Q: What does r2SCAN ΔSCF give for an O atom (bonded to 4 Hf at 2.13 to 2.37 Å; 2.0 Å from the defect's centre; 4.5 Å into the monoclinic HfO2(010) from the electrode's outer plane) at an O vacancy (4.4 Å into the monoclinic HfO2(010) from the electrode's outer plane) in a stack of O-enriched TiN(001)/monoclinic HfO2(010)/TiN(001) heterostructure (O excess of 7.5 nm⁻²) (remark: atoms' shifts narrowly missed their lab check; one small model of the interface; the oxide's binding energies are probably too high)?
A: The O 1s binding energy relative to the Fermi level, calibrated to one measured line is 531.49 eV.

Task: estimate the r2SCAN-D4//ωB97X-D3(BJ) result for Ni(CO)⁻ formation through loss of neutral CO in DEA to gaseous Ni(CO)2 (remark: not checked against measurements).
Answer: minimum energy thermochemically required for the reaction at 0 K 1.43 eV